DFT results

harmonic transition-state theory on optB88-vdW//rev-vdW-DF2 run on reaction Al(N(CH3)2)* + H* → Al* + HN(CH3)2* on Al-terminated γ-TiAl(110) (remark: the same calculation in rev-vdW-DF2 missed its lab check on barriers) finished: log10 of the forward reaction rate per site in s⁻¹ at unit coverages and 200 °C = -3.1, log10 of the forward reaction rate per site in s⁻¹ at unit coverages and 300 °C = -0.1, log10 of the forward reaction rate per site in s⁻¹ at unit coverages and 400 °C = 2.0, log10 of the reverse rate coefficient in s⁻¹ per surface site at 300 °C, for unit coverages of the reacting species = 7.7
harmonic transition-state theory on rev-vdW-DF2 run on the reaction Ru(chd)(CO)3* → Ru(CO)3* + chd* on Ru(0001) precovered with 5.0 O per nm², 1.59 nm² cell, chd: 1,3-cyclohexadiene (remark: this method missed its lab check on clean surfaces' barriers; the path may rise further; only an estimate, as no saddle converged; may be too fast, as any rise to the separated fragments isn't counted) finished: log10 k_fwd (s⁻¹) at 200 °C = -15.6, log10 k_fwd (s⁻¹) at 300 °C = -10.3, log10 k_fwd (s⁻¹) at 400 °C = -6.5
harmonic transition-state theory on RPBE//rev-vdW-DF2 run on reaction CuCl* + Al* → AlCl* + Cu* on Al-terminated θ-CuAl2(001) precovered with 15.7 Al per nm², 1.46 nm² surface supercell (remark: the surface itself rearranges; an adsorbed state may be short-lived; it may split as it lands; the barrier may be too low, as DFT didn't follow the whole path; only an estimate, as no saddle converged) finished: log10 of the forward reaction rate per site in s⁻¹ at unit coverages and 200 °C = 8.4, log10 of the forward reaction rate per site in s⁻¹ at unit coverages and 300 °C = 9.1, log10 of the forward reaction rate per site in s⁻¹ at unit coverages and 400 °C = 9.7
harmonic transition-state theory on rev-vdW-DF2 run on surface decomposition of CHCHCH* to CHCHC* + H* on the Si termination of TiSi2(111) in the C54 phase (remark: this method missed its lab check on barriers) finished: log10 k_fwd (s⁻¹) at 200 °C = -0.2, log10 k_fwd (s⁻¹) at 300 °C = 2.2, log10 k_fwd (s⁻¹) at 400 °C = 3.9, log10 of the reverse rate coefficient in s⁻¹ per surface site at 300 °C, for unit coverages of the reacting species = 4.2
harmonic transition-state theory on optB88-vdW//rev-vdW-DF2 run on the reaction Ta(CH3O)3(NH2)* → Ta(CH3O)3* + NH2* on N-terminated ε-TaN(10-11) (remark: the same calculation in rev-vdW-DF2 missed its lab check on barriers) finished: log10 k_fwd (s⁻¹) at 200 °C = 6.2, log10 k_fwd (s⁻¹) at 300 °C = 7.7, log10 k_fwd (s⁻¹) at 400 °C = 8.8, log10 of the reverse rate coefficient in s⁻¹ per surface site at 300 °C, for unit coverages of the reacting species = 4.4
harmonic transition-state theory on rev-vdW-DF2 run on reaction Mo(PhEt)2* → Mo(PhEt)* + PhEt* on Mo(110) precovered with 9.1 H per nm², 1.75 nm² cell, PhEt: ethylbenzene (remark: this method missed its lab check on clean surfaces' barriers; the path may rise further; only an estimate, as no saddle converged; may be too fast, as any rise to the separated fragments isn't counted) finished: log10 k_fwd (s⁻¹) at 200 °C = -0.1, log10 k_fwd (s⁻¹) at 300 °C = 2.1, log10 k_fwd (s⁻¹) at 400 °C = 3.7
harmonic transition-state theory on RPBE//rev-vdW-DF2 run on the reaction MoCl5* → MoCl4* + Cl* on Si-terminated tetragonal MoSi2(112) precovered with 19.4 Mo per nm², 1.24 nm² cell (remark: the surface itself rearranges; the layer rearranges into a lower form than its reference; an adsorbed state may be short-lived; it may split as it lands; the saddle has no imaginary mode on a rigid slab; may be too fast, as any rise to the separated fragments isn't counted; further bonds break past the saddle) finished: log10 k_fwd (s⁻¹) at 200 °C = 10.4, log10 k_fwd (s⁻¹) at 300 °C = 10.8, log10 k_fwd (s⁻¹) at 400 °C = 11.1
harmonic transition-state theory on optB88-vdW//rev-vdW-DF2 run on the reaction SiCH3* → CH3* + Si* on Co/Si-terminated CoSi(100) (remark: the same calculation in rev-vdW-DF2 missed its lab check on barriers) finished: log10 k_fwd (s⁻¹) at 200 °C = 3.6, log10 k_fwd (s⁻¹) at 300 °C = 5.2, log10 k_fwd (s⁻¹) at 400 °C = 6.3, log10 of the reverse rate coefficient in s⁻¹ per surface site at 300 °C, for unit coverages of the reacting species = 7.3